Crystal  Symmetry  Method  Modulus of elasticity in shear [GPa]  Young's modulus E [GPa]
RaBi2Te4  Pnma  r2SCAN+rVV10  17  45